| Compound | Symmetry | Case | expt. | Functional | Result |
|---|---|---|---|---|---|
| Au4CuSn | Cmmm | - | - | r2SCAN | calculated density 15.43 g/cc; average nearest-neighbor distance ⟨d_NN⟩ 2.827 Å; a 4.233 Å; b-axis length 11.74 Å; lattice parameter c 4.201 Å; mean bond length between the Sn site and its 12 nearest neighbours 2.885 Å |
| ordered HgS0.4Te0.6 | I-4m2 | - | - | r2SCAN | calculated density 7.653 g/cc; average nearest-neighbor distance ⟨d_NN⟩ 2.716 Å; a 4.508 Å; lattice parameter c 30.97 Å; mean bond length between the Hg site and its 4 nearest neighbours 2.739 Å |
| Ta2VC3 | P4/nmm | - | - | r2SCAN | calculated density 11.81 g/cc; average nearest-neighbor distance ⟨d_NN⟩ 2.110 Å; a 3.099 Å; lattice parameter c 13.14 Å; mean bond length between the V site and its 6 nearest neighbours 2.161 Å |
| Cd2HgSnS4 | Pmm2 | - | - | HSE06 | calculated density 5.059 g/cc; average nearest-neighbor distance ⟨d_NN⟩ 2.582 Å; a 4.206 Å; b-axis length 8.685 Å; lattice parameter c 6.043 Å; mean bond length between the Sn site and its 4 nearest neighbours 2.787 Å |
| rock-salt CaTe | Fm-3m | at 1.5 GPa | CaTe (B1, Fm-3m) at ambient pressure: density 4.33 g/cm³ | r2SCAN | calculated density 4.440 g/cc; average nearest-neighbor distance ⟨d_NN⟩ 3.153 Å; closest interatomic contact involving calcium 3.153 Å |
| In3BN2SbP | Cm | - | - | r2SCAN | calculated density 5.942 g/cc; average nearest-neighbor distance ⟨d_NN⟩ 2.020 Å; a 13.52 Å; b-axis length 3.771 Å; lattice parameter c 6.495 Å; angle between the a and c axes of the conventional cell 115.2 ° |
| InZr2C | R3m | - | InZr2C (P63/mmc): density 7.1 g/cm³ (theoretical density from lattice parameters) | r2SCAN | calculated density 6.973 g/cc; average nearest-neighbor distance ⟨d_NN⟩ 2.519 Å; a 3.353 Å; lattice parameter c 22.69 Å; mean bond length between the Zr site and its 3 nearest neighbours 2.300 Å |
| LaYPd2 | Fm-3m | - | - | r2SCAN | calculated density 7.902 g/cc; average nearest-neighbor distance ⟨d_NN⟩ 3.110 Å; a 7.182 Å; mean bond length between the Pd site and its 8 nearest neighbours 3.110 Å |